Simulation summary

[sX-LDA] ordered FrNa0.5Li0.5Se [P-4m2], under uniaxial strain of +3% in the [100] direction: strong-absorption edge at α = 10 × 10⁴ cm⁻¹ = 3.370 eV, power reflection coefficient at 589 nm = 15.52 %, n at 589 nm = 2.300, imaginary part of the refractive index at 589 nm = 0.001, n at 193 nm = 1.538, imaginary part of the refractive index at 193 nm = 1.315